DFT results

In1 Sb1 / OFR2 / computed band gap E_g: 0.00 eV; vs experimental value: band gap = 0.17 eV (zincblende, 300 K)